* zinc-blende gallium arsenide in #216, Ga_As-V_As, charge 0, spin 1/2, about C1 symmetry, nucleus: Ga with 3 As at 2.47 to 2.50 Å and 1 Ga at 2.58 Å, 2.58 Å from the atom with the most spin: DD-PBE0 on HSE06 geometries N↑ − N↓ in the atom's Voronoi cell 0.117 electrons
* 4H-silicon carbide, Ge_Si-O_C, 4H polytype, charge +1, spin 1/2, on the hexagonal site of C and the quasi-cubic site of Si, about Cs symmetry, nucleus: Si with 4 C at 1.87 to 1.89 Å, 2.96 Å from the atom with the most spin, mean of 2 alike: PBEsol on HSE06 geometries N↑ − N↓ in the atom's Voronoi cell 0.025 electrons
* cubic gallium phosphide, N_P-O_P, charge 0, spin 1/2, about Cs symmetry, nucleus: P with 4 Ga at 2.36 Å, 6.02 Å from the atom with the most spin, mean of 2 alike: HSE06 N↑ − N↓ in the atom's Voronoi cell 0.015 electrons, local s-channel spin population (PAW-sphere projection) 0.002 electrons, Np↑ − Np↓ in the atom's PAW sphere 0.007 electrons
* monoclinic ZrO2 in P21/c, Nb on Zr's site next to interstitial F, charge -2, spin 1, about C1 symmetry, nucleus: Nb with 7 O at 2.07 to 2.35 Å, part of the defect and with the most spin: DD-PBE0 on HSE06 geometries N↑ − N↓ in the atom's Voronoi cell 1.439 electrons